a collision-limit estimate on CCSD(T)//PBE0-D3(BJ) gives the gas-phase reaction [Ta(NH2)5]2 → 2 Ta(NH2)5 (remark: not checked against measurements) a log10 of an upper bound on the high-pressure rate constant in s⁻¹ (200 °C) of 4.7, a log10 of an upper bound on the high-pressure rate constant in s⁻¹ (300 °C) of 7.6 and a log10 of an upper bound on the high-pressure rate constant in s⁻¹ (400 °C) of 9.6.

r²SCAN gives germanium (space group Fd-3m) with a substitutional silicon concentration of 1.4×10²¹ atoms/cm³ (3.12 at.%) (periodic array of neutral dopants, at the undoped r2SCAN lattice) (remark: not checked against measurements) a calculated change in the band gap from the dopants' lattice strain alone of 0.015 eV.

HSE06 on r²SCAN geometries gives an O vacancy (charge +1; the missing O was bonded to 2 Ga and 1 Zn; nearest metals Ga at 1.8 Å, Zn at 2.0 Å, In at 2.5 Å, Ga at 3.0 Å and Zn at 3.2 Å) in a-InGaZnO (In:Ga:Zn = 2:3:1) (remark: not checked against measurements; a learned potential made the glass; it may ionize in a larger cell; this form is never the stable one in HSE06) a standard deviation of the whole ESR pattern from In, Ga and H hyperfine splittings of 91.0 mT, a standard deviation of the whole ESR pattern from In, Ga and H hyperfine splittings (without the nucleus that adds most) of 29.0 mT and a participation ratio of the spin (as a share of a cell of about 170 atoms) of 0.033.

a collision-limit estimate on PBE0-D3(BJ) predicts that the gas-phase reaction BF2Cl → BFCl + F (remark: not checked against measurements) has a log10 of an upper bound on the high-pressure rate constant in s⁻¹ (200 °C) of -57.7, a log10 of an upper bound on the high-pressure rate constant in s⁻¹ (300 °C) of -44.6 and a log10 of an upper bound on the high-pressure rate constant in s⁻¹ (400 °C) of -35.3.

r²SCAN gives Cl_{i} migration in beta-Ga2O3 [C2/m, no. 12] (path: the lowest for long-range travel along one line, charge +1) (remark: a rival form or path lies close; it may have changed its form; not checked against measurements) a migration barrier at -2% biaxial strain in the (001) plane of 0.218 eV.

r²SCAN+rVV10 predicts that an adsorbed Ir cluster of 6 atoms on alpha-cristobalite SiO2 (101) having 4.9 Si-CH3 terminations per nm² (lowest form found, unreacted with the surface) (remark: this method missed its lab check; rests on an intact structure that is metastable against reacting with the surface) has a binding energy per atom against isolated adatoms (positive if bound) of 3.57 eV, an energy to detach one atom as an isolated adatom of 5.03 eV, an energy per atom relative to the bulk metal of 3.38 eV, a binding energy per atom against free atoms (positive if bound) of 4.20 eV, an energy to split into adsorbed clusters of 4 and 2 atoms of 4.74 eV and an energy to split into adsorbed clusters of 3 and 3 atoms of 5.07 eV.

ωB97X-D3(BJ) predicts that the NbF5 + CH3OH → Nb(CH3O)F4 + HF TS (protolysis, gas phase) (singlet path) has a Nb-F distance (breaking bond) of 2.21 Å, a Nb-F Mayer bond order (breaking bond) of 0.40, a H-O distance (breaking bond) of 1.31 Å, a H-O Mayer bond order (breaking bond) of 0.34, a Nb-O distance (forming bond) of 2.01 Å and a Nb-O Mayer bond order (forming bond) of 0.70.

GGA-PBEsol predicts that wurtzite-type ZnO with magnesium on 50% of the cation sites, segregated to every second (0001) plane (stress-free, Zn24Mg24O48 cell) (remark: not checked against measurements) has a static permittivity perpendicular to c (at fixed strain) of 7.59 and a static permittivity along c (at fixed strain) of 8.17.

r²SCAN gives an O vacancy decorated with NH near the interface of amorphous HfO2 on amorphous In2O3 (2.4 Å into the amorphous In2O3 from interface 1) (remark: one site in one model; a lower structure may be missing; not checked against measurements) a binding energy (positive if bound) relative to a free NH radical (Fermi level at the CBM of amorphous In2O3) of 1.87 eV.

ωB97M-V//ωB97X-D3(BJ) gives bond scission in a free Si(SH)3 molecule to form Si(SH)2 and SH (remark: not checked against measurements) a bond dissociation energy at 0 K of 1.82 eV.

r²SCAN+rVV10 predicts that the etch step HCl(g) → Cl (on 4 Cu) + H (on 2 Cu) (HCl breaking its H-Cl bond) on bare Cu(100) (1.01 nm² cell) (remark: not checked against measurements; a lower path may exist) has an activation barrier (from the adsorbed state) of 0.04 eV, a transition-state energy (relative to the separated reactants) of -0.26 eV, a reverse barrier of 1.56 eV and an overall barrier (largest rise from any state to a later one) of 0.04 eV.

r²SCAN on r²SCAN+rVV10 geometries gives an unsupported (0001) nanosheet of 4 cation layers taken from the wurtzite polymorph of AlN (P6_3mc) (2×2 cell, with 1 × (N³⁻ added on the positive face and N³⁻ taken off on the negative face) per 33 Å² cell) (remark: not checked against measurements; unsure, as the film's gap is nearly or fully closed in r2SCAN+rVV10) a surface energy (mean of both faces) of 3.40 J/m2, an energy relative to the bulk wurtzite (P63mc) phase of 883.3 meV per cation and a vacuum level at the polarization's positive face minus that at its negative face of -0.03 eV.

optB88-vdW//rev-vdW-DF2 predicts that NH3 adsorbed on Ru(0001) precovered with 7.9 O per nm² (1.02 nm² cell) (remark: the same calculation in rev-vdW-DF2 missed its lab check on clean surfaces) has an adsorption energy (negative if bound) of -1.44 eV and a change in adsorption energy from the clean surface (positive if weaker) of -0.27 eV.

r²SCAN+rVV10 gives the reaction Si2H6(g) → Si2H5* + H* (dissociative adsorption) at two neighbouring rebonded atoms at a step's foot (bare Si and bare Si) on Si(001)-(2×1) with SB steps having rebonded edges and H passivation away from the reaction site (4.73 nm² cell) a length of the new Si-Si bond in the product of 2.34 Å and a length of the new H-Si bond in the product of 1.49 Å.

optB88-vdW//rev-vdW-DF2 gives a (11-20)-oriented Ni2Al3 surface [P-3m1, no. 164] (axes: 4.0 × 4.0 × 4.9 Å) (remark: not checked against measurements) a work function of 4.86 eV.

LDA gives wurtzite AlN alloyed with Mg and Hf at 8.33% and 8.33% of the cation sites, respectively ((0001) film at +3% biaxial strain, one quasi-random Al40Mg4Hf4N48 cell, single domain) (remark: the same calculation in r2SCAN+rVV10 missed its lab check) a piezoelectric constant d33,f of a clamped film (along its normal) of 15.85 pm/V.

r²SCAN ΔSCF on r²SCAN+rVV10 geometries gives a C atom (bonded to 3 H and Al; one of 2 alike) of intact adsorbed AlMe3 on clean NiAl(110) (coverage 1.08 per nm²) (remark: its lab check passed, but had no case like this) a core-level C 1s binding energy (from the Fermi level, calibrated to one measured line) of 282.73 eV.

r²SCAN-D4//ωB97X-D3(BJ) gives the gas-phase reaction between AlH(CH3)2 and OH yielding Al(CH3)2 and H2O by abstraction a reaction enthalpy at 298 K of -137.4 kJ/mol.

HSE predicts that a Zn–N defect pair (ZnGa–NO) in InGaZnO4 [P2/m, no. 10] (Ga and Zn ordered in rows, charge +1, spin 1/2, on the O site with 2 Ga and 2 Zn at a mean 1.99 Å, about Cs symmetry, nucleus: N with 1 O at 1.35 Å, 1 Ga at 1.88 Å and 2 Zn at 2.18 to 2.20 Å, part of the defect and with the most spin) (remark: this charge is never the stable one) has a principal ¹⁴N hyperfine value (smallest in size) of -6.58 MHz, a principal ¹⁴N hyperfine value (middle in size) of -8.53 MHz, a principal ¹⁴N hyperfine value (largest in size) of 78.8 MHz and a core-polarization part of the isotropic ¹⁴N hyperfine coupling of -28.6 MHz.

DD-RSH-CAM gives H in an interstitial position (H_{i}) in zinc-blende ZnSe (remark: this method missed its lab check) a highest stable charge of 1 e and a lowest stable charge of -1 e.

PBE0-D3(BJ)//ωB97X-D3(BJ) predicts that the dissociation of TaCl4(OH) into TaCl3(OH) and Cl in the gas phase (remark: not checked against measurements) has a bond dissociation energy at 0 K of 3.83 eV.

r²SCAN ΔSCF on r²SCAN+rVV10 geometries gives a C atom (in CO; bonded to O, and to 3 Co of the surface) of the adsorbed product of the step Ru(dmbd)(CO)3 → Ru(dmbd)(CO)2* + CO* (dmbd = 2,3-dimethylbutadiene) on bare (0001)-oriented cobalt surface (coverage 1.19 per nm²) (remark: its lab check passed, but had no case like this; the product may have lower forms) a core-level C 1s binding energy (from the Fermi level, calibrated to one measured line) of 285.19 eV.

r²SCAN predicts that Cl at the Σ9 (114)[1-10] symmetric tilt grain boundary in fcc Rh (one solute atom per 1.23 nm²) (remark: only its sign was checked against measurements; the host has moments that may be an artifact; the fracture surfaces are metastable) has a Rice-Wang change in the work of separation per solute atom (negative if embrittling) (solute at its most stable site on either fracture surface) of -4.38 eV and a change in the work of separation per area (solute at its most stable site on either fracture surface) of -0.57 J/m².

GGA-PBEsol gives the bcc Mo(110) / Mo-terminated A15 Mo3Si(001) junction (listed from the bottom up, matched at 20:6 surface cells, strained by up to 2%, each crystal's close-packed rows turned from the last one's by 10°) (remark: the same calculation in r2SCAN missed its lab check; an idealized interface) a work of adhesion (between the lower Mo and the upper Mo3Si) of 5.01 J/m².